formula, space group, case, functional, remark, result
interstitial H in amorphous In-Ga-Zn-O with an In:Ga:Zn atomic ratio of 1:3:2, -, "168-atom cell, configuration 1, Fermi energy at the conduction band edge, ½H2 reference", HISS, "a learned potential made the glass; the activation energy is too high, to judge by measurements; the highest saddle's energy is only estimated", "E_form,min + E_mig (long-range), charge +1 1.08 eV"
SiH2Cl2 on Ge(100)-(2×1) bearing an OH–H pair on every dimer in the same-side (non-alternating) arrangement along the row, -, "coverage 0.78 per nm², reacted: split into SiOH2Cl2 (with OH from the surface, unbound) and H (on Ge), 1 Si-H bond opened", RPBE-D3//r2SCAN+rVV10, not checked against measurements; other products may be lower, "reactive chemisorption energy, gas-phase reference (negative = exothermic) -1.37 eV"
bare Au(111), -, "ordered monolayer of the thiol C7H8S (R-SH → RS* + ½ H2, R = benzyl), 4.58 molecules per nm², 2 per cell", BEEF-vdW on rev-vdW-DF2 geometries, not checked against measurements; without the metal adatoms that real thiolates bind; without the herringbone reconstruction, energy change per molecule on reaction of the gas with the uncoated surface (negative if energy is released) -0.46 eV
one Bi atom on free-standing pristine monolayer GaS, -, -, rev-vdW-DF2 on r2SCAN+rVV10 geometries, not checked against measurements; assumes that the spin changes freely, energy barrier for passing through the monolayer from the landing site 3.02 eV
AlCl3 adsorbed on the clean Ta(110) surface, -, "coverage 0.81 per nm², reacted: split into Al (on Ta) and 3 × Cl (on Ta), 3 Al-Cl bonds opened", vdW-DF2, "the same calculation in r2SCAN+rVV10 missed its lab check; counts from the monomer, though the vapour can be largely dimers", "reactive chemisorption energy, gas-phase reference (negative = exothermic) -3.12 eV"
gas-phase dissociative electron attachment e⁻ + SiH(NHMe) → SiH + NHMe⁻, -, -, PBE0-D3(BJ)//ωB97X-D3(BJ), not checked against measurements, thermochemical threshold at 0 K 3.91 eV
Os (osmium), P63/mmc, slip by 1/3[-12-10] on the (10-11) plane, PBEsol on r2SCAN geometries, not checked against measurements, unstable stacking fault energy γ_usf with in-plane relaxation also allowed 2024 mJ/m²
surface-bound CH2CCH2 on aluminum-terminated RuAl(100), -, -, RPBE//rev-vdW-DF2, the same calculation in rev-vdW-DF2 missed its lab check, adsorption energy ΔE_ads (exothermic negative) -1.14 eV; reaction energy of formation from gaseous CH4 and gaseous H2 3.71 eV
amorphous Ga2O3, -, "one H2 molecule, at one cell's bottleneck, in a ring of 4 Ga and 4 O atoms, centred 1.98 Å from the nearest atom of the undisturbed glass, closest contact H to O 1.89 Å", rev-vdW-DF2 on r2SCAN+rVV10 geometries, "not checked against measurements; a learned potential made the glass; for the intact gas, which may also react with the glass; a lower site may be missing", "diffusion activation energy ED (maximum along the most favourable pathway through the glass, measured from the most stable site) 1.17 eV"
"free-standing ZrO2 slab (parent phase: polar orthorhombic Pca21, orientation: (110), cation layers: 5)", -, "polar axis: c, adsorbates: none", one-shot HSE06 on r2SCAN+rVV10 orbitals and geometries, this method missed its lab check; the k-mesh can miss a band edge, ionisation energy from the bulk band edge (face with the higher vacuum level) 6.97 eV; bulk-based ionization potential (IP) of the surface with lower E_vac 6.85 eV
La-doped rutile TiO2 with 1 La replacing Ti and 1 interstitial H per 8 formula units, -, "lowest-energy arrangement identified, zero stress, space group P1, ideal rutile cell setting with a ≤ b", PBEsol on r2SCAN+rVV10 geometries, this method missed its lab check; the rutile cell is partly reconstructed, ion-clamped dielectric constant in the a direction 5.51; high-frequency dielectric constant along b 5.65; clamped-ion dielectric constant in the c direction 6.50
galena (lead(II) sulfide), -, point defect Ta_i, HSE06 + a hydrogenic model with r2SCAN's band mass, "a lower state may be missing; spin-orbit coupling matters here, and is left out; less sure for a partly filled d or f shell; this method missed its lab check", charge-state transition level (1+/0) referenced to the VBM 0.80 eV; charge-state transition level (1+/0) under the CBM 0.00 eV
amorphous SiO2 with a surface OH concentration of 4.1 per nm², -, "reaction O-H* + O-Hf(NEtMe)3* → (O)2Hf(NEtMe)2* + HNEtMe (later ligand exchange; following O-H* + Hf(NEtMe)4 → O-Hf(NEtMe)3* + HNEtMe; the grafted Hf is bonded to one O of the surface), lateral cell area of 1.45 nm²", transition-state theory on ωB97M-V//r2SCAN+rVV10, r2SCAN+rVV10 missed its lab check on barriers; may be largely strain; one patch of a glass that a learned potential made, log10 of the rate constant in s⁻¹ at 100 °C 11.0; log10 of the rate constant in s⁻¹ at 200 °C 11.5; log10 of the rate constant in s⁻¹ at 300 °C 11.8; log10 of the rate constant in s⁻¹ at 400 °C 12.1
Na2In, C2221, "r²SCAN geometry, a < c < b setting", HSE06 + Boltzmann transport with a constant mean free path, "the same calculation in r2SCAN missed its lab check; its Fermi surface is small, so slight doping could change this greatly", "ordinary Hall coefficient R0 at 295 K in a weak field parallel to a (negative for electron-like carriers) -95.8 ×10⁻¹⁰ m³/C; ordinary RH (B ∥ b, B → 0, 295 K) -233 ×10⁻¹⁰ m³/C; ordinary Hall resistivity per unit field ρH/B at 295 K for weak B along c (negative for electron-like conduction) -369 ×10⁻¹⁰ m³/C; ordinary Hall coefficient R0 in the weak-field limit at 295 K, averaged over directions (negative for electron-like carriers) -233 ×10⁻¹⁰ m³/C"
the gas-phase reaction ZnCl2(PH3) → ZnCl2 + PH3, -, -, r2SCAN-D4//PBE0-D3(BJ), not checked against measurements, reaction enthalpy for bond cleavage at 298 K 43.9 kJ mol⁻¹
amorphous In-Ga-Zn oxide (In:Ga:Zn = 3:1:2), -, "O atom (bonded to 2 In and 2 Ga at 1.86 to 2.34 Å), defect-free, quenched sample 5", r2SCAN with semicore states, such values missed their lab check; a learned potential made the glass, ¹⁷O QCC (C_Q) 3.45 MHz